Computed values

Calculations on SrPdH6 [R-3m] (under uniaxial strain of -2.25% in the [0001] direction) with OFR2 yield a calculated VBM–CBM gap of 1.94 eV.